Computed values

Task: estimate the r2SCAN result for Bi at a Σ = 19 (116)[1-10] symmetric tilt GB in body-centred cubic Mo (Mo substitutional site, 3.1 Å off the boundary plane, 1 solute/0.61 nm²) (remark: this method missed its lab check).
Answer: ΔE_seg (bulk Mo substitutional reference, negative = exothermic segregation) -1.53 eV